rev-vdW-DF2//r2SCAN+rVV10 gives SnCl4 adsorbed on H-capped germanium (100)-(2×1) surface, one H on each atom of the dimers (cell footprint 1.28 nm²) (remark: not checked against measurements) an E$_{ads}$ of the molecule (negative = bound) of -0.37 eV.

TASK predicts that oxygen-vacancy–nitrogen complex near the amorphous SiO$_2$/amorphous InGaZnO$_4$ interface (model no. 2) (0.5 Å from interface 2 on the amorphous InGaZnO$_4$ side) (remark: one site in one model; the glass itself may hold the carrier; the same calculation in HSE06 missed its lab check) has a thermodynamic transition level ε(+1/-1) relative to the valence band maximum of amorphous InGaZnO$_4$ of 0.41 eV.